DFT results

| compound | symmetry | case | functional | remark | formation energy E_f [eV] |
|---|---|---|---|---|---|
| delafossite CuInO₂ | R-3m | neutral vacant indium site, 28-site supercell, all Δμ = 0 relative to the elemental phases | r²SCAN | doubtful: it includes the strain energy of another functional's geometry | 5.99 |
| CdZnSSe | Pmm2 | neutral native cadmium interstitial, 32-site supercell, all Δμ = 0 relative to the elemental phases | GGA-PBE | - | 2.66 |
| Ta₅NbN₆ | Pmm2 | neutral vacant nitrogen site (site 3 of 4), 24-site supercell, all Δμ = 0 relative to the elemental phases | r²SCAN | - | 5.16 |
| MgO | Fm-3m | neutral vacant magnesium site, supercell size: 32 atoms, chemical potential limit: Mg-rich | GGA-PBEsol | - | 8.61 |
| Si₂GeO₆ | C2 | neutral vacant silicon site, 36-site supercell, all Δμ = 0 relative to the elemental phases | r²SCAN | doubtful: it includes the strain energy of another functional's geometry | 16.52 |
| TaMo₃S₆Se₂ | Imm2 | neutral vacant sulfur site (next to 3 Mo), 24-site supercell, all Δμ = 0 relative to the elemental phases | PBE+D3(BJ) | - | 3.54 |
| Ba₂Hf₇O₁₆ | R-3 | neutral vacant oxygen site (site 1 of 4), 25-site supercell, all Δμ = 0 relative to the elemental phases | GGA-PBEsol | doubtful | 6.65 |
| LaCuOTe | P4/nmm | neutral hydrogen interstitial, 32-site supercell, all Δμ = 0 relative to the elemental phases | GGA-PBE | - | 1.34 |
| InGa₃N₄ | P6₃mc | neutral vacant gallium site, 32-site supercell, all Δμ = 0 relative to the elemental phases | MACE-MPA-0 (machine-learned potential) | - | 6.32 |
| Ga₃P₂As | Cm | neutral lithium interstitial, 36-site supercell, all Δμ = 0 relative to the elemental phases | PBE+D3(BJ) | doubtful: it includes the strain energy of another functional's geometry | 0.38 |
| Ga₅Al₃N₈ | P3m1 | neutral vacant gallium site (site 5 of 5), 48-site supercell, all Δμ = 0 relative to the elemental phases | r2SCAN+rVV10 | - | 7.58 |
| ZnIn2Se4 | I-4 | neutral In vacancy (site 2 of 2), under -1% of biaxial strain in the (001) plane, 35-atom cell, from the pure elements | MACE-MPA-0 (machine-learned potential) | - | 2.75 |